First-principles data

CoNi [P4/nmm, no. 129], 4:4 superlattice by LDA -> volume 10 Å3/atom